Simulation summary

According to r2SCAN+rVV10+SOC, C18H14O2Se2 in P-1 (biaxially strained by +1.5% in the (010) plane) (remark: doubtful) has an effective mass of electrons of 1.26 m_0.
According to PBEsol, SrSbO3 in C2/m has an effective mass of electrons of 0.34 m_0.
According to rMS-RPBEl, K2NiF4-type Ca2SiO4 has an effective mass of electrons of 0.65 m_0.
At the HSE06 level, RuAgF6 in P-31c (P = 10 GPa) shows an effective mass of electrons of 2.88 m_0.
At the r²SCAN level, Pb2CN2Cl2 in C2/m shows an effective mass of electrons of 0.68 m_0.
According to PBEsol+D3(BJ), SeS in P1 (+2% biaxial strain in the (001) plane) has an effective mass of electrons of 0.86 m_0.
At the r2SCAN-L level, SrBiO3 in P21/c shows an effective mass of electrons of 0.40 m_0.
According to r²SCAN, C8H8I4 in P21/c (ε_[010] = +3%, uniaxial) has an effective mass of electrons of 1.85 m_0.
At the HISS level, C4H12Si in Pnma shows an effective mass of electrons of 0.61 m_0.
According to PBEsol, BaC2 in C2/m (at the lattice parameters of CaC2) has an effective mass of electrons of 0.36 m_0.
According to PBEsol+U, CsNiF3 in Pm-3m has an effective mass of electrons of 2.38 m_0.
According to SOGGA, Sc2Al3BN6 in R3 (biaxially strained by +3% in the (0001) plane, cell otherwise fixed) has an effective mass of electrons of 1.43 m_0.
According to PBEsol, B-type Y2O3 (biaxially strained by +4.5% in the (010) plane) has an effective mass of electrons of 1.05 m_0.
At the HSE06 level, cubic ZnTe (+2.25% shear, axes [110] and [001]) shows an effective mass of electrons of 0.11 m_0. In experiments on unstrained ZnTe (cubic, F-43m), the electron mass is 0.122 m_e.
According to PBEsol+D3, cubic CaSiO3 perovskite in Pm-3m (-3% uniaxial strain along [001]) has an effective mass of electrons of 0.52 m_0.
According to LDA, Cs2MnBr4 in I4/mmm (remark: not the ground state) has an effective mass of electrons of 1.30 m_0.
According to TASK, SrB2PtO6 in R-3 (biaxially strained by -3.6% in the (0001) plane) has an effective mass of electrons of 2.29 m_0.
According to PBEsol, Ba2SrCdTe4 in P2/m has an effective mass of electrons of 0.14 m_0.
At the r2SCAN+D3(BJ) level, C6H2F4O2 in P21/c (biaxially strained by +3% in the (010) plane, cell otherwise fixed) shows an effective mass of electrons of 0.63 m_0.
At the PBEsol+D3 level, C6H6N2O2 in Pna21 (at 4 GPa) shows an effective mass of electrons of 2.17 m_0.
According to MN15-L, β-acetonitrile (C2H3N) (P = 2 GPa) has an effective mass of electrons of 1.01 m_0.
According to TASK, GeH3Cl in Cmc21 (on the lattice of SiH3Cl) has an effective mass of electrons of 0.77 m_0.
According to GLLB-SC, PbMg2Se2Te in Immm (ε_[001] = +2.25%, uniaxial) has an effective mass of electrons of 0.37 m_0.
At the LAK level, SnSeO5 in C2/c (P = 6 GPa) shows an effective mass of electrons of 0.42 m_0.
At the HSE06 level, H4SnNCl3 in R3 (at the lattice parameters of H4SnNBr3) shows an effective mass of electrons of 1.43 m_0.
According to mBEEF, Te2SeSO8 in Cm (uniaxially strained by -2.4% along [100], zero transverse strain) has an effective mass of electrons of 0.59 m_0.
According to LAK, Na4MgSi2Se6 in C2 (-1% uniaxial strain along [100]) has an effective mass of electrons of 0.84 m_0.
At the AM05 level, SiS2 in C2221 shows an effective mass of electrons of 0.95 m_0.
According to r²SCAN, ordered Cs2AgP0.5As0.5 in Amm2 (biaxially strained by +1.6% in the (100) plane, cell otherwise fixed) (remark: doubtful) has an effective mass of electrons of 0.42 m_0.
According to HSE06+D3, XeF2 in I4/mmm (-0.75% uniaxial strain along [001]) has an effective mass of electrons of 1.32 m_0.
At the rMS-RPBEl level, C7H7NO2Te4 in P21/c shows an effective mass of electrons of 3.62 m_0.
According to PBEsol, CaTiCl6 in R-3m (remark: doubtful) has an effective mass of electrons of 3.21 m_0.